DFT results

Crystal & Space group & System & Theory & Result \\
\hline
MnZnS$_{2}$ & P4/mmm & - & PET-OMat-S (machine-learned potential) & highest zone-centre vibration of the computed cell 260.4 cm⁻¹; energy of mixing from MnS and ZnS in the Fm-3m structure -3.339 meV/atom \\
Sc$_{4}$AlInN$_{6}$ & Cm & - & PET-MAD-S 1.6 (machine-learned potential) & highest zone-centre vibration of the computed cell 635.6 cm⁻¹; energy of mixing from Sc2InN3 and Sc2AlN3 in the C2/m structure 0.407 meV/atom \\
Ge$_{4}$Se$_{3}$S & - & two-dimensional (2D) nanosheet & DFT (PBE) & highest zone-centre vibration of the computed cell 292.4 cm⁻¹; energy of mixing from GeSe and GeS as such sheets 3.510 meV/atom \\
zinc-blende SiGe & - & - & DFT-LDA & highest zone-centre vibration of the computed cell 414.3 cm⁻¹; energy of mixing from Ge and Si in the Fd-3m structure 21.83 meV/atom \\
AlB$_{2}$P$_{3}$ & Cmc2$_{1}$ & - & DFT (PBE) & highest zone-centre vibration of the computed cell 740.3 cm⁻¹; energy of mixing from BP and AlP in the P63mc structure 144.5 meV/atom \\
Sc2Zn2AlInO8 & Cm & - & SevenNet-l3i5 (machine-learned potential) & highest zone-centre vibration of the computed cell 702.2 cm⁻¹ \\
Al$_{4}$AsP$_{3}$ & P$\bar{4}$3m & - & DFT (PBE) & highest zone-centre vibration of the computed cell 414.5 cm⁻¹; energy of mixing from AlP and AlAs in the F-43m structure 6.193 meV/atom; hole mass (harmonic mean over directions) 0.312 m_e \\
Na$_{2}$PdF$_{4}$ & P2$_{1}$/c & - & DFT (PBEsol) & highest zone-centre vibration of the computed cell 522.5 cm⁻¹ \\
TeSe & P2 & - & r2SCAN+rVV10 & highest zone-centre vibration of the computed cell 208.8 cm⁻¹ \\
antiperovskite Sc$_{3}$InC & Pm$\bar{3}$m & - & DFT (PBE) & highest zone-centre vibration of the computed cell 517.4 cm⁻¹ \\
Cd2TeS & Cm & - & DFT (PBEsol) & highest zone-centre vibration of the computed cell 274.6 cm⁻¹; energy of mixing from CdS and CdTe in the P63mc structure 18.71 meV/atom \\
Ca2ZrRuO6 & I4/m & - & SevenNet-0 (machine-learned potential) & highest zone-centre vibration of the computed cell 759.5 cm⁻¹ \\